According to DFT (r2SCAN), orthorhombic Ti₂W₁₀AlCu₃ intermetallic (Fmm2, No. 42) has an average nearest-neighbor distance around Cu (CN = 12) of 2.756 Å.

At the DFT (r2SCAN) level, monoclinic IrNiCu₂Ag₃ intermetallic (Cm, No. 8) shows an average nearest-neighbor distance around Cu (CN = 12) of 2.698 Å and an average nearest-neighbor distance around Ag (CN = 12) of 2.754 Å.

At the DFT (PBEsol) level, orthorhombic Rh₃Cu₄Ni intermetallic (Cmmm, No. 65) shows an average nearest-neighbor distance around Cu (CN = 12) of 2.585 Å.

At the DFT (r2SCAN) level, orthorhombic MoCuRu₃Ni₃ intermetallic (Pmm2, No. 25) shows an average nearest-neighbor distance around Cu (CN = 12) of 2.601 Å.